{"compound": "InNbO4", "space_group": "P2/c", "method": "MS2", "heat of formation [eV per atom]": -2.28}